First-principles data

RPBE//rev-vdW-DF2 predicts that CH₂NH adsorbed on Al/Cu-terminated θ-CuAl₂(101) (remark: the same calculation in rev-vdW-DF2 missed its lab check on binding energies) has an adsorption free energy in the harmonic approximation at 200 °C and 10 Pa of 0.39 eV, an adsorption free energy in the harmonic approximation at 300 °C and 10 Pa of 0.67 eV and an adsorption free energy in the harmonic approximation at 400 °C and 10 Pa of 0.94 eV.